Calculated properties

aqueous cleavage of the Ti-N bond of Ti(OOH)(OH)2-NHTi(OH)3 (a cluster model of titanium nitride in peroxide) by HF2⁻, 3 additional explicit water molecules, 1 M etchant, pathway in which the metal first binds the incoming group
functional: ωB97M-V/SMD//B3LYP-D4
remark: this method missed its lab check; no saddle was found, so a constrained structure stands in for it; a structure keeps a stray imaginary mode; includes the metal's uptake of water; the metal may hold too few waters; forms with a further bridge, which can be much lower, were left out
G$_{rel}$(TS2) at 25 °C (Ti–N bond rupture, isolated reactants = 0): -25.2 kJ/mol

Si-O bond-breaking step in wet etching of SiGe (modeled by the Si(GeH$_{3}$)$_{3}$-OH cluster) by liquid water, +3 explicit H2O, pure H2O, associative
functional: ωB97M-V/C-PCM//B3LYP-D4
remark: this method missed its lab check; in ωB97M-V/SMD it lies below a neighboring minimum, so is no barrier from that side
ΔG‡ of the second TS (Si–O scission with H transfer, 25 °C) measured from the separated reactants: 84.0 kJ/mol

the aqueous cleavage of the Si-N bond of Si(NH2)2(OH)-NHSiH3 (a cluster model of silicon nitride) by H3PO4, no further explicit waters, etchant at 1 mol/L, associative path
functional: ωB97M-V/SMD//B3LYP-D4
remark: this method missed its lab check; the vibrations don't confirm a saddle
Gibbs free energy of the second transition state (H transfer) relative to the separated reactants at 25 °C: -39.3 kJ/mol

breaking of the In-O bond in [In(OH)$_{3}$-OSi(OH)$_{3}$]⁻ (a model cluster for indium silicate) by H$_{3}$PO$_{4}$ in aqueous solution, 3 additional explicit water molecules, 1 M etchant, pathway in which the metal first binds the incoming group
functional: PBE0-D3(BJ)/SMD//B3LYP-D4
remark: this method missed its lab check; in ωB97M-V/SMD it lies below a neighboring minimum, so is no barrier from that side; includes the metal's uptake of water; the metal may hold too few waters; forms with a further bridge, which can be much lower, were left out
Gibbs free energy of the second transition state (H transfer) relative to the separated reactants at 25 °C: -62.4 kJ/mol

aq. Cl$_{2}$ oxidation of In(OH)$_{2}$(H$_{2}$O)-AsH$_{2}$ (In-As bond, InAs cluster model), stepwise oxidative pathway, 1 M etchant, 3 added explicit waters
functional: PBE0-D3(BJ)/SMD//B3LYP-D4
remark: this method missed its lab check; no saddle was found, so a constrained structure stands in for it; includes the metal's uptake of water; the metal may hold too few waters
relative free energy of TS2 at 25 °C (As-O bond formation, separated reactants taken as zero): -241.8 kJ/mol
ΔG‡ for In-As bond cleavage via TS3 measured from the separated reactants at 25 °C: -240.9 kJ/mol

cleavage of the Si–Sn bond by aqueous HF$_{2}$⁻ in the SiH$_{2}$(OH)-SnH$_{3}$ cluster model of SiGeSn, 3 added explicit waters, c(etchant) = 1 mol/L, along the associative path
functional: DLPNO-CCSD(T)/CBS//B3LYP-D4 plus ωB97M-V/SMD solvation
remark: this method missed its lab check; in ωB97M-V/SMD it lies below a neighboring minimum, so is no barrier from that side
G$_{rel}$(TS2) at 25 °C (Si–Sn bond rupture, isolated reactants = 0): 26.5 kJ/mol
ΔG$_{TS4}$ relative to the sum of the isolated reactants (H transfer, T = 25 °C): -6.2 kJ/mol

Zr–N bond scission in ZrF$_{3}$-NHZr(OH)$_{3}$ (oxidized Zr nitride surface cluster) by aqueous HF in the presence of H$_{3}$O⁺, microsolvated by 3 additional H2O, c(preassociated etchant) = 1 mol/L, entering ligand first adds to the metal center
functional: r2SCAN-D4/SMD//B3LYP-D4
remark: this method missed its lab check; includes the metal's uptake of water; the metal may hold too few waters; forms with a further bridge, which can be much lower, were left out
G$_{rel}$(TS2) at 25 °C (Zr–N bond rupture, isolated reactants = 0): -178.6 kJ/mol
G$_{rel}$ of the product complex (25 °C, reference: infinitely separated reactants): -293.4 kJ/mol

hydrolysis of SiH(OH)$_{2}$–GeH$_{3}$ (a cluster mimicking SiGe) at the Si–Ge bond promoted by NH$_{3}$(aq), 3 added explicit waters, c(etchant) = 1 mol/L, along the associative path
functional: LC-ωPBE-D3(BJ)/SMD//B3LYP-D4
remark: this method missed its lab check; in ωB97M-V/SMD it lies below a neighboring minimum, so is no barrier from that side
G$_{rel}$(TS2) at 25 °C (Si–Ge bond rupture, isolated reactants = 0): 50.3 kJ/mol

the aqueous cleavage of the Ge-N bond of GeF3-NH2 (a cluster model of the oxidised surface of a nitride of Ge) by HF with H3O⁺, 3 further explicit waters, etchant at 1 mol/L, its parts already together, associative path
functional: r2SCAN-D4/SMD//B3LYP-D4
remark: this method missed its lab check; in ωB97M-V/SMD it lies below a neighboring minimum, so is no barrier from that side
Gibbs free energy of the second transition state (H transfer) relative to the separated reactants at 25 °C: -20.7 kJ/mol

Ge-H bond cleavage of cluster GeH$_{2}$(GeH$_{3}$)-H (Ge model) by OH⁻(aq) with N(CH$_{3}$)$_{4}$⁺(aq), microsolvated by 3 additional H2O, c(preassociated etchant) = 1 mol/L, direct path without an adduct
functional: LC-ωPBE-D3(BJ)/SMD//B3LYP-D4
remark: this method missed its lab check; in ωB97M-V/SMD it lies below a neighboring minimum, so is no barrier from that side
Gibbs free energy of the second transition state (H transfer) relative to the separated reactants at 25 °C: 113.2 kJ/mol

the aqueous cleavage of the Si-F bond of Si(OH)3-F by water, 4 further explicit waters, in pure water, associative path
functional: ωB97M-V/SMD//B3LYP-D4
remark: this method missed its lab check; in ωB97M-V/SMD it lies below a neighboring minimum, so is no barrier from that side
Gibbs free energy of the second transition state (H transfer) relative to the separated reactants at 25 °C: 40.8 kJ/mol

aqueous cleavage of the Sn-O bond of Sn(CH3)2(OH)-OSn(OH)2CH3 (a cluster model of a tin-oxo resist) by H2O2 (keeping its O-O bond), 3 additional explicit water molecules, 1 M etchant, pathway in which the metal first binds the incoming group
functional: PBE0-D3(BJ)/SMD//B3LYP-D4
remark: this method missed its lab check; no saddle was found, so a constrained structure stands in for it; includes the metal's uptake of water; the metal may hold too few waters; forms with a further bridge, which can be much lower, were left out
G$_{rel}$(TS2) at 25 °C (Sn–O bond rupture, isolated reactants = 0): 13.0 kJ/mol

SiF$_{3}$-NHSiF$_{3}$ + H2O reaction in aqueous solution (Si–N cleavage, silicon nitride cluster model), +3 explicit H2O, pure H2O, associative
functional: PBE0-D3(BJ)/SMD//B3LYP-D4
remark: this method missed its lab check; in ωB97M-V/SMD it lies below a neighboring minimum, so is no barrier from that side
Gibbs free energy of the second transition state (H transfer) relative to the separated reactants at 25 °C: -19.9 kJ/mol

the aqueous cleavage of the Ta-O bond of TaO(OH)2-OTaO(OH)2 (a cluster model of Ta2O5) by HF, 2 further explicit waters, etchant at 1 mol/L, a path on which the metal first binds the new group
functional: ωB97M-V/SMD//B3LYP-D4
remark: this method missed its lab check; the vibrations don't confirm a saddle; includes the metal's uptake of water; the metal may hold too few waters; forms with a further bridge, which can be much lower, were left out
G$_{rel}$(TS2) at 25 °C (Ta–O bond rupture, isolated reactants = 0): -32.1 kJ/mol

wet-etch step in which HF and H$_{3}$O⁺ in water jointly break the Si-O bond of the SiO$_{2}$ cluster model Si(OSiH$_{3}$)$_{2}$F-OSiH$_{3}$, associative mechanism, 3 additional explicit waters, preformed etchant complex at 1 mol/L
functional: ωB97M-V/SMD//B3LYP-D4
remark: this method missed its lab check; in ωB97M-V/SMD it lies below a neighboring minimum, so is no barrier from that side
Gibbs free energy of the second transition state (H transfer) relative to the separated reactants at 25 °C: 52.4 kJ/mol

aqueous cleavage of the In-O bond of In(OH)2(H2O)-OZn(OH)(H2O)2 (a cluster model of an oxide of In, Ga, Zn or Sn, such as IGZO or ITO) by H2O2 (keeping its O-O bond), 3 additional explicit water molecules, 1 M etchant, pathway in which the metal first binds the incoming group
functional: ωB97M-V/SMD//B3LYP-D4
remark: this method missed its lab check; in ωB97M-V/SMD it lies below a neighboring minimum, so is no barrier from that side; includes the metal's uptake of water; the metal may hold too few waters; forms with a further bridge, which can be much lower, were left out
Gibbs free energy of the second transition state (H transfer) relative to the separated reactants at 25 °C: -10.5 kJ/mol

the aqueous oxidation of the Ge-Si bond of GeH(OH)2-SiH3 (a cluster model of SiGe) by H2O2 with HCl, 3 further explicit waters, etchant at 1 mol/L, its parts already together, multistep oxidation
functional: ωB97M-V/SMD//B3LYP-D4
remark: this method missed its lab check; no saddle was found, so a constrained structure stands in for it
G$_{rel}$(TS2) at 25 °C (Ge–Si bond rupture, isolated reactants = 0): 51.1 kJ/mol

the aqueous cleavage of the Si-O bond of Si(OH)3-OSi(OH)3 (a cluster model of SiO2) by HF, 2 further explicit waters, etchant at 1 mol/L, associative path
functional: PBE0-D3(BJ)/SMD//B3LYP-D4
remark: this method missed its lab check; in ωB97M-V/SMD it lies below a neighboring minimum, so is no barrier from that side
Gibbs free energy of the second transition state (H transfer) relative to the separated reactants at 25 °C: 38.9 kJ/mol

the aqueous cleavage of the Si-Ge bond of SiH2-Ge on an edge of a ten-atom cage cut from silicon and capped with H, as on a (100) face, with Si elsewhere (a cluster model of SiGe) by F⁻, 3 further explicit waters, etchant at 1 mol/L, associative path
functional: r2SCAN-D4/SMD//B3LYP-D4
remark: this method missed its lab check; no saddle was found, so a constrained structure stands in for it
G$_{rel}$(TS2) at 25 °C (Si–Ge bond rupture, isolated reactants = 0): 65.5 kJ/mol

the aqueous cleavage of the Si-N bond of Si(SiH3)3-NHSiH3 (a cluster model of silicon-rich nitride) by HF2⁻, 3 further explicit waters, etchant at 1 mol/L, associative path
functional: PBE0-D3(BJ)/SMD//B3LYP-D4
remark: this method missed its lab check; no saddle was found, so a constrained structure stands in for it
G$_{rel}$(TS2) at 25 °C (Si–N bond rupture, isolated reactants = 0): 20.8 kJ/mol